Calculated properties

## monoclinic FeCaLiO3 in C2
DFT (r2SCAN) results
ΔHf: -2.30 eV per atom

## Nb2PdTe4 in C2/m
PET-MAD-S 1.6 (machine-learned potential) results
ΔHf: -0.52 eV per atom

## trigonal Ni12Ti2Si7 in P-3
DFT (PBEsol) results
ΔHf: -0.65 eV per atom

## cubic ZnNaRb2F6 in Fm-3m
hybrid DFT (HSE06) results
ΔHf: -2.39 eV per atom

## rhombohedral CuTcF6 in R-3
SCAN+rVV10 results
remark: doubtful: it includes the strain energy of another functional's geometry
ΔHf: -2.03 eV per atom

## tetragonal VCaNO2 in I4/mcm
hybrid DFT (HSE06) results
remark: doubtful: it includes the strain energy of another functional's geometry
ΔHf: -2.06 eV per atom

## orthorhombic Cu2Ag2EuSrGe4 in C222
DFT (r2SCAN) results
ΔHf: -0.38 eV per atom

## CuHg2GaTe4 in I-4
hybrid DFT (HSE06) results
ΔHf: -0.35 eV per atom

## hexagonal AlAu2 in P63/mmc
DFT (r2SCAN) results
ΔHf: -0.25 eV per atom
observed: AlAu2 (γ): formation enthalpy = -104.7 kJ/mol, or -0.3617 eV/atom

## tetragonal GaAl2Ru12 in I4/m
PET-OMat-S (machine-learned potential) results
ΔHf: -0.04 eV per atom

## tetragonal Mo8Ti in I4/mmm
hybrid DFT (HSE06) results
ΔHf: -0.08 eV per atom

## monoclinic ordered Sn0.25Ge0.75Se0.75Te0.25 in Pm
r2SCAN+rVV10 results
ΔHf: -0.19 eV per atom

## cubic AlAgRuTa in F-43m
DFT (PBEsol) results
ΔHf: -0.09 eV per atom

## Sn7Pb2Si5 in R3m
DFT (r2SCAN) results
ΔHf: 0.23 eV per atom

## orthorhombic ordered HgSe0.5Te0.5 in I212121
MACE-MPA-0 (machine-learned potential) results
ΔHf: -0.20 eV per atom

## HgSbTe2 in Amm2
hybrid DFT (HSE06) results
remark: doubtful: it includes the strain energy of another functional's geometry
ΔHf: -0.02 eV per atom

## tetragonal InGd2O2 in I4/mmm
DFT (PBEsol) results
ΔHf: -2.49 eV per atom

## orthorhombic Sn2IrCa in Cmcm
DFT (PBEsol) results
ΔHf: -0.62 eV per atom

## tetragonal Sn2In in I4/mmm
RPA@r2SCAN results
remark: doubtful: it includes the strain energy of another functional's geometry
ΔHf: 0.10 eV per atom

## Ti4Al in I4/mmm
vdW-DF2 results
remark: doubtful: it includes the strain energy of another functional's geometry
ΔHf: -0.13 eV per atom

## orthorhombic NiCo3Y2Si4 in C222
BEEF-vdW results
remark: doubtful: it includes the strain energy of another functional's geometry
ΔHf: -0.78 eV per atom

## monoclinic Bi3La6PSe2 in C2/m
PET-MAD-S 1.6 (machine-learned potential) results
ΔHf: -1.71 eV per atom

## Mg3Cd2ZnSe6 in P3m1
PET-OMat-S (machine-learned potential) results
ΔHf: -0.94 eV per atom

## orthorhombic AlRuTa in Amm2
DFT (LDA) results
remark: doubtful: it includes the strain energy of another functional's geometry
ΔHf: -0.31 eV per atom